Relaxed structures from a DFT study of these cases, among others:
- tricarbonyl(trimethylenemethane)ruthenium adsorbed on a full inhibitor layer of pyridine (bound by pyridine → C5H4N* + ½ H2; 4.2 per nm²) on bare Pt(111)
- the reaction Ru(tmm)(CO)3 → C7H5O3Ru* + H* (by C-H scission; Ru(tmm)(CO)3 = tricarbonyl(trimethylenemethane)ruthenium) at a full inhibitor layer of pyridine (bound by pyridine → C5H4N* + ½ H2; 4.2 per nm²) on bare Pt(111)
- the reaction Ru(tmm)(CO)3 → Ru(tmm)(CO)2* + CO* (Ru(tmm)(CO)3 = tricarbonyl(trimethylenemethane)ruthenium) at a full inhibitor layer of pyridine (bound by pyridine → C5H4N* + ½ H2; 4.2 per nm²) on bare Pt(111)
- the reaction [C5H4N]* + Ru(tmm)(CO)3 → [C5H4N]Ru(tmm)(CO)2* + CO (Ru(tmm)(CO)3 = tricarbonyl(trimethylenemethane)ruthenium) at a full inhibitor layer of pyridine (bound by pyridine → C5H4N* + ½ H2; 4.2 per nm²) on bare Pt(111)
- tricarbonyl(trimethylenemethane)ruthenium adsorbed on a full inhibitor layer of pyridine (bound by pyridine → C5H4N* + ½ H2; 4.2 per nm²), less one molecule per cell, on bare Pt(111)
- the reaction Ru(tmm)(CO)3 → Ru(tmm)(CO)2* + CO* (Ru(tmm)(CO)3 = tricarbonyl(trimethylenemethane)ruthenium) at a full inhibitor layer of pyridine (bound by pyridine → C5H4N* + ½ H2; 4.2 per nm²), less one molecule per cell, on bare Pt(111)
- the reaction Ru(tmm)(CO)3 → C7H5O3Ru* + H* (by C-H scission; Ru(tmm)(CO)3 = tricarbonyl(trimethylenemethane)ruthenium) at a full inhibitor layer of pyridine (bound by pyridine → C5H4N* + ½ H2; 4.2 per nm²), less one molecule per cell, on bare Pt(111)
- the reaction Ru(tmm)(CO)3 → Ru(tmm)(CO)3* (between the inhibitors; Ru(tmm)(CO)3 = tricarbonyl(trimethylenemethane)ruthenium) at a full inhibitor layer of pyridine (bound by pyridine → C5H4N* + ½ H2; 4.2 per nm²), less one molecule per cell, on bare Pt(111)

They can include metastable forms and reference structures, such as a clean host or a free molecule. Learned potentials proposed many of the starting structures, and made any amorphous part.

A slab (C37H30N6O3Pt100Ru), relaxed in r2SCAN+rVV10 with the first 50 atoms held:
177
Lattice="13.878 0 0 -6.939 12.0187 0 0 0 27.5" pbc="T T F"
Pt 0 1.602 6
Pt 2.776 1.602 6
Pt 5.551 1.602 6
Pt 8.327 1.602 6
Pt 11.102 1.602 6
Pt -1.388 4.006 6
Pt 1.388 4.006 6
Pt 4.163 4.006 6
Pt 6.939 4.006 6
Pt 9.715 4.006 6
Pt -2.776 6.41 6
Pt 0 6.41 6
Pt 2.776 6.41 6
Pt 5.551 6.41 6
Pt 8.327 6.41 6
Pt -4.163 8.814 6
Pt -1.388 8.814 6
Pt 1.388 8.814 6
Pt 4.163 8.814 6
Pt 6.939 8.814 6
Pt -5.551 11.217 6
Pt -2.776 11.217 6
Pt 0 11.217 6
Pt 2.776 11.217 6
Pt 5.551 11.217 6
Pt 1.388 0.801 8.266
Pt 4.163 0.801 8.266
Pt 6.939 0.801 8.266
Pt 9.715 0.801 8.266
Pt 12.49 0.801 8.266
Pt 0 3.205 8.266
Pt 2.776 3.205 8.266
Pt 5.551 3.205 8.266
Pt 8.327 3.205 8.266
Pt 11.102 3.205 8.266
Pt -1.388 5.609 8.266
Pt 1.388 5.609 8.266
Pt 4.163 5.609 8.266
Pt 6.939 5.609 8.266
Pt 9.715 5.609 8.266
Pt -2.776 8.012 8.266
Pt 0 8.012 8.266
Pt 2.776 8.012 8.266
Pt 5.551 8.012 8.266
Pt 8.327 8.012 8.266
Pt -4.163 10.416 8.266
Pt -1.388 10.416 8.266
Pt 1.388 10.416 8.266
Pt 4.163 10.416 8.266
Pt 6.939 10.416 8.266
Pt 13.861 0.017 10.53
Pt -1.381 2.418 10.506
Pt 4.137 2.448 10.497
Pt 6.921 2.44 10.53
Pt 9.678 2.413 10.533
Pt -0.003 4.782 10.492
Pt 6.961 7.135 10.522
Pt -1.42 7.207 10.467
Pt 1.456 7.209 10.485
Pt -5.537 9.607 10.487
Pt -2.798 9.627 10.484
Pt 0.081 9.617 10.516
Pt 5.567 9.568 10.49
Pt -1.39 11.966 10.517
Pt 1.401 12.001 10.476
Pt 4.176 11.962 10.532
Pt 2.812 0.046 10.57
Pt 1.396 2.408 10.583
Pt 2.784 4.84 10.63
Pt 5.518 4.799 10.574
Pt 8.352 4.798 10.577
Pt 11.103 4.79 10.591
Pt 9.706 7.197 10.618
Pt 2.838 9.576 10.618
Pt 4.202 7.183 10.668
Pt 0.027 6.456 12.62
Pt 5.489 1.524 12.671
Pt 11.105 1.54 12.675
Pt 7.015 8.779 12.695
Pt -1.322 8.879 12.656
Pt -5.551 11.22 12.738
Pt 8.284 1.468 12.799
Pt 5.647 11.188 12.846
Pt -0.055 1.606 12.912
Pt 2.734 1.563 12.88
Pt 6.902 3.825 12.858
Pt 9.655 3.81 12.949
Pt -1.433 3.999 12.926
Pt 1.3 4.083 12.885
Pt 5.629 6.383 12.937
Pt -2.667 6.55 12.893
Pt -4.172 8.816 12.86
Pt 1.409 8.825 12.857
Pt -0.007 11.195 12.907
Pt 2.859 11.161 12.858
Pt 4.095 3.977 12.981
Pt 8.383 6.384 12.974
Pt 4.284 8.782 13.014
Pt -2.775 11.175 12.978
Pt 2.788 6.448 13.087
C 7.896 0.209 14.465
C 6.894 5.969 14.523
N 6.965 4.614 14.726
N 2.167 11.63 14.739
N 3.133 2.093 14.798
C 3.826 3.259 14.791
C 0.632 4.229 14.835
N 1.527 8.265 14.798
N -3.859 9.375 14.793
C 4.831 9.376 14.812
C -3.062 10.463 14.799
N 5.562 10.518 14.78
C -0.544 2.067 14.866
C -0.68 3.547 14.947
C -2.058 6.747 14.929
C 2.17 7.077 14.865
C 9.885 3.324 15.008
Ru 10.74 5.094 14.999
H 0.541 5.274 15.111
H 12.426 1.542 15.174
H 6.193 1.163 15.348
H 1.399 3.742 15.446
H 0.318 1.736 15.458
O -1.433 7.581 15.468
H 6.875 7.858 15.537
C 7.13 0.661 15.569
O 9.646 2.351 15.616
C 6.928 6.789 15.678
H 0.458 9.792 15.673
H 6.813 11.864 15.698
H 2.231 0.543 15.802
H 9.026 7.867 15.773
C 2.783 1.466 15.925
C 7.133 4.066 15.926
C -4.237 8.744 15.909
C 1.006 8.879 15.865
C 6.187 11.002 15.861
H 7.235 2.991 15.955
C 4.194 3.81 16.02
C -1.576 4.095 16.013
H 4.723 4.751 16.03
C -2.573 10.909 16.027
C 2.633 11.509 15.979
C 2.274 6.471 16.12
H 4.075 7.844 16.1
C 4.638 8.761 16.053
H 3.614 11.082 16.094
H -1.905 11.752 16.052
H 2.741 5.504 16.196
H 11.878 3.305 16.635
H -1.045 4.813 16.642
C 10.167 5.595 16.669
C 7.582 0.478 16.858
C 7.041 6.229 16.933
C 7.162 4.844 17.069
C 1.125 8.325 17.125
C -3.809 9.18 17.148
C 6.021 10.418 17.103
C 1.888 11.908 17.077
C 3.137 1.976 17.162
C 3.859 3.165 17.202
C 1.757 7.095 17.245
C 5.206 9.294 17.198
C -2.949 10.27 17.199
H 6.979 0.819 17.695
O 9.953 5.928 17.759
H 7.075 6.87 17.807
H 7.305 4.374 18.033
H -4.11 8.637 18.034
H 0.69 8.836 17.973
H 6.523 10.841 17.964
H 2.85 1.448 18.061
H -2.562 10.622 18.15
H 2.298 11.779 18.069
H 4.151 3.6 18.153
H 1.839 6.61 18.212
H 5.041 8.81 18.154

A slab (C37H30N6O3Pt100Ru), relaxed in r2SCAN+rVV10 with the first 50 atoms held:
177
Lattice="13.878 0 0 -6.939 12.0187 0 0 0 27.5" pbc="T T F"
Pt 0 1.602 6
Pt 2.776 1.602 6
Pt 5.551 1.602 6
Pt 8.327 1.602 6
Pt 11.102 1.602 6
Pt -1.388 4.006 6
Pt 1.388 4.006 6
Pt 4.163 4.006 6
Pt 6.939 4.006 6
Pt 9.715 4.006 6
Pt -2.776 6.41 6
Pt 0 6.41 6
Pt 2.776 6.41 6
Pt 5.551 6.41 6
Pt 8.327 6.41 6
Pt -4.163 8.814 6
Pt -1.388 8.814 6
Pt 1.388 8.814 6
Pt 4.163 8.814 6
Pt 6.939 8.814 6
Pt -5.551 11.217 6
Pt -2.776 11.217 6
Pt 0 11.217 6
Pt 2.776 11.217 6
Pt 5.551 11.217 6
Pt 1.388 0.801 8.266
Pt 4.163 0.801 8.266
Pt 6.939 0.801 8.266
Pt 9.715 0.801 8.266
Pt 12.49 0.801 8.266
Pt 0 3.205 8.266
Pt 2.776 3.205 8.266
Pt 5.551 3.205 8.266
Pt 8.327 3.205 8.266
Pt 11.102 3.205 8.266
Pt -1.388 5.609 8.266
Pt 1.388 5.609 8.266
Pt 4.163 5.609 8.266
Pt 6.939 5.609 8.266
Pt 9.715 5.609 8.266
Pt -2.776 8.012 8.266
Pt 0 8.012 8.266
Pt 2.776 8.012 8.266
Pt 5.551 8.012 8.266
Pt 8.327 8.012 8.266
Pt -4.163 10.416 8.266
Pt -1.388 10.416 8.266
Pt 1.388 10.416 8.266
Pt 4.163 10.416 8.266
Pt 6.939 10.416 8.266
Pt 8.333 0.008 10.466
Pt 11.14 0.026 10.518
Pt 1.393 2.413 10.492
Pt 4.189 2.414 10.503
Pt 9.729 2.426 10.508
Pt 2.763 4.801 10.534
Pt 5.538 4.788 10.544
Pt 8.358 4.829 10.501
Pt 6.956 7.177 10.479
Pt 2.772 9.53 10.525
Pt -5.49 9.597 10.468
Pt -0.013 9.563 10.501
Pt 5.536 9.606 10.476
Pt -1.403 11.996 10.499
Pt 6.926 12.013 10.48
Pt 2.816 0.046 10.553
Pt 6.995 2.427 10.578
Pt 12.46 2.453 10.563
Pt -0.01 4.838 10.559
Pt -2.721 4.867 10.597
Pt 1.341 7.191 10.633
Pt 4.192 7.198 10.575
Pt -2.731 9.575 10.567
Pt -4.107 7.232 10.682
Pt -1.39 7.196 10.739
Pt 0.017 1.512 12.726
Pt 9.74 4.048 12.736
Pt 6.981 8.821 12.657
Pt -5.571 11.218 12.685
Pt 0.023 11.236 12.683
Pt 2.795 11.188 12.664
Pt 5.586 1.544 12.759
Pt 6.972 3.851 12.839
Pt 1.362 4.012 12.831
Pt 2.842 6.391 12.789
Pt 8.272 6.443 12.832
Pt 5.576 11.193 12.829
Pt 8.357 1.543 12.91
Pt 2.831 1.555 12.868
Pt 11.102 1.618 12.858
Pt 4.178 3.994 12.855
Pt 5.566 6.428 12.884
Pt -4.165 8.853 12.949
Pt 1.437 8.872 12.874
Pt -2.715 11.204 12.88
Pt -1.403 4.001 13.044
Pt -1.315 8.771 13.039
Pt 4.189 8.808 12.955
Pt -2.827 6.407 13.241
Pt 0.106 6.41 13.172
C 0.044 2.955 14.089
C 6.835 6.024 14.467
C 9.063 1.259 14.719
C 3.696 3.527 14.7
N 6.97 4.675 14.683
C -3.234 10.859 14.726
N 10.407 1.425 14.777
N 3.047 2.344 14.779
C -0.533 9.103 14.827
N 0.802 9.296 14.762
C 4.705 9.371 14.763
N -4.092 9.816 14.825
N 5.446 10.506 14.763
H 9.207 6.569 15.052
C 0.493 6.334 15.187
C -3.597 6.677 15.195
O 0.134 2.655 15.258
H 10.052 3.972 15.379
Ru -1.255 5.359 15.395
H -3.351 7.702 15.421
H 6.753 7.915 15.463
C 6.858 6.852 15.616
H 2.561 9.907 15.618
H 6.664 11.851 15.737
H 4.812 0.325 15.79
H 7.308 0.755 15.837
H 4.372 5.253 15.773
O 1.45 6.673 15.783
C 1.529 9.671 15.814
C 8.373 0.947 15.893
H 1.962 0.993 15.878
C 11.09 1.364 15.922
H 12.15 1.574 15.858
C 2.539 1.902 15.932
H 7.221 3.062 15.924
C 7.118 4.137 15.89
C 3.885 4.29 15.854
C 6.039 10.976 15.868
C -2.848 11.542 15.882
H 3.844 7.835 15.986
C 4.463 8.725 15.983
H 8.51 8.676 15.976
C -4.671 9.501 15.992
C -1.129 9.173 16.081
C 10.658 4.407 16.168
H -2.185 8.996 16.174
C -3.109 5.799 16.265
C -0.413 4.459 16.743
C 7.013 6.31 16.875
H 10.872 3.792 17.031
C 7.147 4.927 17.027
C 9.067 0.873 17.093
C 10.44 1.093 17.115
C 2.73 2.6 17.109
C 3.411 3.81 17.064
C 5.015 9.237 17.148
C 0.973 9.745 17.075
C 5.839 10.358 17.091
C -3.407 11.198 17.101
C -2.136 6.312 17.175
C -0.378 9.465 17.208
C -4.355 10.181 17.157
H -2.004 7.377 17.264
O 0.044 3.997 17.698
H 7.031 6.962 17.743
H 1.596 10.017 17.917
H 8.534 0.643 18.009
H 11.009 1.059 18.034
H 2.294 2.227 18.026
H 3.539 4.4 17.966
H 7.279 4.466 17.997
H 6.314 10.764 17.975
H -3.118 11.732 17.999
H -1.935 5.753 18.082
H 4.826 8.741 18.094
H -4.836 9.895 18.084
H -0.858 9.494 18.181

A slab (C37H30N6O3Pt100Ru), relaxed in r2SCAN+rVV10 with the first 50 atoms held:
177
Lattice="13.878 0 0 -6.939 12.0187 0 0 0 27.5" pbc="T T F"
Pt 0 1.602 6
Pt 2.776 1.602 6
Pt 5.551 1.602 6
Pt 8.327 1.602 6
Pt 11.102 1.602 6
Pt -1.388 4.006 6
Pt 1.388 4.006 6
Pt 4.163 4.006 6
Pt 6.939 4.006 6
Pt 9.715 4.006 6
Pt -2.776 6.41 6
Pt 0 6.41 6
Pt 2.776 6.41 6
Pt 5.551 6.41 6
Pt 8.327 6.41 6
Pt -4.163 8.814 6
Pt -1.388 8.814 6
Pt 1.388 8.814 6
Pt 4.163 8.814 6
Pt 6.939 8.814 6
Pt -5.551 11.217 6
Pt -2.776 11.217 6
Pt 0 11.217 6
Pt 2.776 11.217 6
Pt 5.551 11.217 6
Pt 1.388 0.801 8.266
Pt 4.163 0.801 8.266
Pt 6.939 0.801 8.266
Pt 9.715 0.801 8.266
Pt 12.49 0.801 8.266
Pt 0 3.205 8.266
Pt 2.776 3.205 8.266
Pt 5.551 3.205 8.266
Pt 8.327 3.205 8.266
Pt 11.102 3.205 8.266
Pt -1.388 5.609 8.266
Pt 1.388 5.609 8.266
Pt 4.163 5.609 8.266
Pt 6.939 5.609 8.266
Pt 9.715 5.609 8.266
Pt -2.776 8.012 8.266
Pt 0 8.012 8.266
Pt 2.776 8.012 8.266
Pt 5.551 8.012 8.266
Pt 8.327 8.012 8.266
Pt -4.163 10.416 8.266
Pt -1.388 10.416 8.266
Pt 1.388 10.416 8.266
Pt 4.163 10.416 8.266
Pt 6.939 10.416 8.266
Pt 2.809 0.046 10.55
Pt 8.328 0.002 10.459
Pt 11.141 0.026 10.532
Pt 13.859 0.005 10.507
Pt 1.377 2.406 10.486
Pt 4.176 2.425 10.498
Pt 9.732 2.398 10.52
Pt -0.02 4.833 10.549
Pt 2.796 4.825 10.497
Pt 8.352 4.795 10.479
Pt 6.951 7.177 10.471
Pt 2.775 9.522 10.524
Pt -5.496 9.598 10.465
Pt -0.006 9.561 10.495
Pt 5.541 9.614 10.486
Pt -1.414 12.006 10.505
Pt 6.972 2.434 10.574
Pt 12.45 2.443 10.588
Pt -2.717 4.846 10.615
Pt 5.54 4.797 10.552
Pt -4.07 7.241 10.596
Pt 1.352 7.188 10.628
Pt 4.222 7.211 10.614
Pt -2.722 9.591 10.558
Pt -1.378 7.186 10.734
Pt 9.728 4.006 12.729
Pt 1.405 4.055 12.69
Pt 8.377 6.422 12.68
Pt 7.006 8.786 12.671
Pt -5.573 11.209 12.686
Pt -0.005 11.237 12.671
Pt 2.786 11.17 12.655
Pt 0.038 1.53 12.781
Pt 2.794 1.57 12.841
Pt 5.556 1.566 12.76
Pt 2.86 6.408 12.793
Pt 5.588 11.166 12.847
Pt 8.295 1.558 12.86
Pt 6.955 3.922 12.871
Pt 4.18 4.003 12.876
Pt 5.624 6.421 12.944
Pt -4.141 8.816 12.901
Pt 1.427 8.884 12.874
Pt -2.737 11.208 12.899
Pt 11.019 1.535 12.969
Pt -1.331 8.759 13.006
Pt 4.197 8.793 12.98
Pt -1.362 3.886 13.098
Pt 0.131 6.396 13.14
Pt -2.77 6.328 13.226
C -0.613 2.485 14.326
C 8.818 1.198 14.703
N 2.928 2.365 14.736
C 3.641 3.515 14.704
C 6.469 5.974 14.673
C -3.316 10.815 14.72
N 6.891 4.688 14.762
C -0.586 9.094 14.801
N 0.745 9.318 14.756
C 4.643 9.4 14.789
N -4.137 9.737 14.774
N 5.419 10.511 14.784
N 10.156 1.267 14.89
H 9.18 6.159 14.981
C 0.561 6.377 15.139
C -3.657 6.452 15.148
Ru -1.149 5.347 15.34
H 10.311 3.749 15.364
H -3.601 7.503 15.39
O -0.545 2.243 15.49
H 6.911 0.834 15.597
O 1.514 6.731 15.733
H 6.387 7.836 15.706
H 2.468 9.971 15.653
C 7.975 0.915 15.783
H 1.766 1.018 15.761
C 6.627 6.792 15.798
H 8.427 8.552 15.829
C 1.443 9.694 15.828
H 6.631 11.854 15.766
H 4.609 0.312 15.86
C 2.383 1.898 15.864
H 7.663 3.135 15.861
C 3.857 4.21 15.897
C 7.346 4.164 15.903
H 4.388 5.152 15.872
C -4.767 9.386 15.903
C 5.988 10.992 15.896
C -3.017 11.496 15.903
H 3.69 7.93 16.024
C 4.332 8.802 16.018
C -1.209 9.136 16.043
C 10.686 1.094 16.106
C 10.869 4.253 16.145
H -2.264 8.934 16.104
H 11.755 1.195 16.182
C -3.042 5.65 16.22
C -0.247 4.504 16.68
C 8.516 0.765 17.049
H 11.164 3.668 17.006
C 7.082 6.263 16.994
C 2.608 2.527 17.071
C 3.358 3.698 17.082
C 7.424 4.916 17.061
C -2.105 6.27 17.102
C 0.866 9.722 17.081
C -4.525 10.056 17.091
C 5.724 10.419 17.128
C -3.615 11.109 17.09
C 9.893 0.852 17.215
H -2.085 7.343 17.174
C 4.858 9.33 17.188
C -0.482 9.416 17.188
O 0.248 4.08 17.633
H 7.867 0.569 17.895
H 7.185 6.904 17.863
H 1.47 9.99 17.938
H 2.151 2.136 17.97
H 3.516 4.236 18.01
H 7.796 4.459 17.969
H -1.841 5.75 18.018
H -5.04 9.744 17.991
H 6.18 10.837 18.017
H -3.388 11.64 18.008
H 4.618 8.87 18.141
H 10.362 0.734 18.184
H -0.976 9.411 18.155

A slab (C30H24N6Pt100), relaxed in r2SCAN+rVV10 with the first 50 atoms held:
160
Lattice="13.878 0 0 -6.939 12.0187 0 0 0 25" pbc="T T F"
Pt 0 1.602 6
Pt 2.776 1.602 6
Pt 5.551 1.602 6
Pt 8.327 1.602 6
Pt 11.102 1.602 6
Pt -1.388 4.006 6
Pt 1.388 4.006 6
Pt 4.163 4.006 6
Pt 6.939 4.006 6
Pt 9.715 4.006 6
Pt -2.776 6.41 6
Pt 0 6.41 6
Pt 2.776 6.41 6
Pt 5.551 6.41 6
Pt 8.327 6.41 6
Pt -4.163 8.814 6
Pt -1.388 8.814 6
Pt 1.388 8.814 6
Pt 4.163 8.814 6
Pt 6.939 8.814 6
Pt -5.551 11.217 6
Pt -2.776 11.217 6
Pt 0 11.217 6
Pt 2.776 11.217 6
Pt 5.551 11.217 6
Pt 1.388 0.801 8.266
Pt 4.163 0.801 8.266
Pt 6.939 0.801 8.266
Pt 9.715 0.801 8.266
Pt 12.49 0.801 8.266
Pt 0 3.205 8.266
Pt 2.776 3.205 8.266
Pt 5.551 3.205 8.266
Pt 8.327 3.205 8.266
Pt 11.102 3.205 8.266
Pt -1.388 5.609 8.266
Pt 1.388 5.609 8.266
Pt 4.163 5.609 8.266
Pt 6.939 5.609 8.266
Pt 9.715 5.609 8.266
Pt -2.776 8.012 8.266
Pt 0 8.012 8.266
Pt 2.776 8.012 8.266
Pt 5.551 8.012 8.266
Pt 8.327 8.012 8.266
Pt -4.163 10.416 8.266
Pt -1.388 10.416 8.266
Pt 1.388 10.416 8.266
Pt 4.163 10.416 8.266
Pt 6.939 10.416 8.266
Pt 1.401 2.39 10.501
Pt 4.191 2.416 10.519
Pt 9.72 2.386 10.516
Pt -2.766 4.806 10.478
Pt 0.018 4.796 10.465
Pt 2.821 4.814 10.525
Pt 8.321 4.796 10.501
Pt -1.367 7.199 10.501
Pt 1.44 7.198 10.533
Pt 6.942 7.177 10.505
Pt -5.503 9.622 10.493
Pt 0.028 9.586 10.502
Pt 5.551 9.6 10.505
Pt -1.399 12.001 10.529
Pt 1.394 12.014 10.486
Pt 4.186 12.011 10.534
Pt 6.928 12.001 10.53
Pt 2.82 0.039 10.581
Pt 6.986 2.407 10.61
Pt 12.466 2.377 10.566
Pt 5.545 4.783 10.577
Pt -4.146 7.252 10.557
Pt 2.791 9.546 10.577
Pt -2.721 9.606 10.555
Pt 4.236 7.209 10.655
Pt 1.375 4.033 12.743
Pt 9.754 4.024 12.737
Pt 7.017 8.798 12.702
Pt 0.021 11.195 12.729
Pt 2.803 11.192 12.723
Pt 5.57 1.528 12.784
Pt 0.055 1.632 12.807
Pt -1.333 4.023 12.799
Pt -2.736 6.338 12.79
Pt 0.039 6.343 12.767
Pt 2.803 6.39 12.829
Pt 8.405 6.404 12.771
Pt -5.551 11.227 12.751
Pt 5.616 11.235 12.848
Pt 2.794 1.55 12.876
Pt 8.361 1.529 12.921
Pt 11.182 1.683 12.887
Pt 6.969 3.875 12.884
Pt 4.163 3.988 12.919
Pt -1.34 8.701 12.851
Pt -4.129 8.772 12.898
Pt 1.463 8.841 12.896
Pt -2.724 11.161 12.949
Pt 5.625 6.406 12.974
Pt 4.23 8.803 13.02
C 9.125 1.204 14.701
C 3.623 3.477 14.739
C 6.528 5.935 14.675
C -0.631 8.399 14.666
N 10.433 1.55 14.787
N 2.956 2.298 14.774
N 6.904 4.633 14.764
N 0.652 8.811 14.782
N -3.919 9.482 14.806
C 4.676 9.473 14.808
C -3.153 10.6 14.774
N 5.402 10.62 14.783
H 13.505 0.006 15.721
H -2.274 7.497 15.701
H 6.519 7.799 15.721
H 7.448 0.415 15.777
H 1.881 0.874 15.794
H 7.62 3.037 15.841
C 6.721 6.744 15.805
C -1.297 7.946 15.81
H 8.87 8.084 15.849
C 8.468 0.77 15.862
C 2.414 1.81 15.896
H 12.094 2.006 15.908
C 7.35 4.082 15.895
C 3.787 4.19 15.933
H 4.309 5.137 15.91
C -4.405 8.978 15.945
C 5.961 11.141 15.88
H 4.773 0.068 15.956
C 11.07 1.654 15.957
C 4.436 8.87 16.049
C 1.224 9.015 15.97
H 2.215 9.443 15.953
C -2.798 11.207 15.983
H 3.876 7.943 16.073
C 7.173 6.19 16.99
C -0.693 8.09 17.047
C 9.13 0.825 17.078
C 10.435 1.313 17.138
C 2.551 2.482 17.095
C 3.254 3.687 17.108
C 7.472 4.83 17.052
C 0.566 8.681 17.139
C 5.76 10.566 17.122
C 4.966 9.426 17.205
C -4.119 9.576 17.16
C -3.289 10.696 17.174
H 7.304 6.822 17.863
H -1.21 7.759 17.941
H 8.626 0.503 17.983
H 2.11 2.071 17.994
H 3.37 4.24 18.033
H 7.826 4.358 17.959
H 6.215 11.01 17.998
H 10.965 1.4 18.077
H 1.048 8.856 18.092
H -4.523 9.155 18.071
H -3.03 11.172 18.113
H 4.789 8.949 18.163

A slab (C37H30N6O3Pt100Ru), relaxed in r2SCAN+rVV10 with the first 50 atoms held:
177
Lattice="13.878 0 0 -6.939 12.0187 0 0 0 27.5" pbc="T T F"
Pt 0 1.602 6
Pt 2.776 1.602 6
Pt 5.551 1.602 6
Pt 8.327 1.602 6
Pt 11.102 1.602 6
Pt -1.388 4.006 6
Pt 1.388 4.006 6
Pt 4.163 4.006 6
Pt 6.939 4.006 6
Pt 9.715 4.006 6
Pt -2.776 6.41 6
Pt 0 6.41 6
Pt 2.776 6.41 6
Pt 5.551 6.41 6
Pt 8.327 6.41 6
Pt -4.163 8.814 6
Pt -1.388 8.814 6
Pt 1.388 8.814 6
Pt 4.163 8.814 6
Pt 6.939 8.814 6
Pt -5.551 11.217 6
Pt -2.776 11.217 6
Pt 0 11.217 6
Pt 2.776 11.217 6
Pt 5.551 11.217 6
Pt 1.388 0.801 8.266
Pt 4.163 0.801 8.266
Pt 6.939 0.801 8.266
Pt 9.715 0.801 8.266
Pt 12.49 0.801 8.266
Pt 0 3.205 8.266
Pt 2.776 3.205 8.266
Pt 5.551 3.205 8.266
Pt 8.327 3.205 8.266
Pt 11.102 3.205 8.266
Pt -1.388 5.609 8.266
Pt 1.388 5.609 8.266
Pt 4.163 5.609 8.266
Pt 6.939 5.609 8.266
Pt 9.715 5.609 8.266
Pt -2.776 8.012 8.266
Pt 0 8.012 8.266
Pt 2.776 8.012 8.266
Pt 5.551 8.012 8.266
Pt 8.327 8.012 8.266
Pt -4.163 10.416 8.266
Pt -1.388 10.416 8.266
Pt 1.388 10.416 8.266
Pt 4.163 10.416 8.266
Pt 6.939 10.416 8.266
Pt 0.001 0.02 10.526
Pt -1.364 2.395 10.516
Pt 9.653 2.429 10.528
Pt 4.141 2.452 10.492
Pt 6.911 2.455 10.524
Pt -0.001 4.778 10.509
Pt 6.928 7.149 10.516
Pt -1.415 7.2 10.453
Pt 1.433 7.203 10.51
Pt -5.546 9.631 10.503
Pt -2.8 9.622 10.483
Pt 0.07 9.61 10.537
Pt 5.549 9.569 10.483
Pt -1.394 11.96 10.518
Pt 1.384 12.006 10.48
Pt 4.163 11.962 10.503
Pt 2.814 0.044 10.575
Pt 1.412 2.417 10.58
Pt 2.773 4.843 10.645
Pt 5.507 4.811 10.573
Pt 8.352 4.815 10.58
Pt 11.116 4.759 10.576
Pt 9.68 7.22 10.577
Pt 2.821 9.579 10.63
Pt 4.174 7.19 10.675
Pt 11.014 1.52 12.631
Pt 5.496 1.525 12.665
Pt -0.048 6.438 12.666
Pt -1.373 8.819 12.672
Pt 6.985 8.786 12.697
Pt 8.252 1.5 12.8
Pt -2.783 6.464 12.767
Pt -5.548 11.173 12.784
Pt 5.572 11.183 12.795
Pt -0.034 1.568 12.895
Pt 2.793 1.573 12.871
Pt 6.884 3.849 12.862
Pt -1.486 3.962 12.941
Pt 1.294 4.105 12.917
Pt 8.325 6.408 12.946
Pt -4.175 8.79 12.867
Pt 1.361 8.802 12.879
Pt 2.788 11.132 12.857
Pt -0.023 11.182 12.924
Pt 9.639 3.893 13.02
Pt 4.087 3.993 12.992
Pt 5.589 6.391 12.951
Pt 4.271 8.787 13.043
Pt -2.763 11.149 12.979
Pt 2.758 6.457 13.105
H 0.921 0.407 13.843
C -0.987 2.413 14.424
C 7.865 0.256 14.464
C 6.886 5.998 14.52
N 6.968 4.644 14.733
N 2.138 11.685 14.743
N 3.17 2.095 14.799
C 3.856 3.264 14.802
N 1.554 8.289 14.827
N -3.84 9.343 14.798
C 4.826 9.448 14.822
C -3.055 10.442 14.8
N 5.472 10.638 14.756
H 12.064 1.852 14.871
C 0.731 4.172 14.901
C 2.204 7.104 14.893
C 9.923 3.464 14.987
C -0.6 3.571 15.128
Ru -2.854 5.172 15.088
H 6.152 1.208 15.336
H 0.731 5.195 15.262
C -1.822 6.779 15.267
H 1.482 3.601 15.452
H 6.867 7.895 15.519
H 13.465 0.152 15.643
C 7.094 0.719 15.562
O 9.615 2.535 15.641
C 6.928 6.827 15.668
O -1.331 7.72 15.723
H 0.535 9.84 15.717
H 2.217 0.563 15.79
H 9.042 7.842 15.783
C 6.014 11.236 15.826
C 2.785 1.475 15.919
C 7.143 4.106 15.935
C -4.23 8.726 15.916
C 1.093 8.932 15.904
H 7.245 3.032 15.972
C 4.214 3.811 16.036
C -2.587 10.908 16.029
C 2.599 11.579 15.987
H 4.747 4.748 16.055
C 4.693 8.851 16.08
H 3.57 11.134 16.112
H -1.925 11.757 16.051
C -1.432 4.05 16.234
H 2.83 5.558 16.23
C 2.361 6.525 16.155
H 4.208 7.892 16.155
C 10.279 5.625 16.704
H 11.914 3.254 16.755
C 7.55 0.564 16.853
H -0.896 4.695 16.929
C 7.061 6.277 16.926
C 7.185 4.894 17.073
C 5.901 10.672 17.084
C 1.86 12.003 17.079
C 3.121 1.987 17.161
C 3.857 3.166 17.212
C 1.276 8.411 17.171
C -3.829 9.187 17.156
C 5.219 9.465 17.206
C -2.981 10.286 17.204
C 1.902 7.178 17.29
H 6.947 0.917 17.684
O 9.972 5.916 17.782
H 7.103 6.927 17.794
H 6.336 11.176 17.937
H 7.339 4.431 18.038
H -4.143 8.657 18.046
H 0.89 8.948 18.027
H 2.808 1.466 18.056
H 2.272 11.89 18.073
H 4.14 3.598 18.167
H 5.107 8.991 18.176
H -2.614 10.657 18.156
H 2.031 6.716 18.263
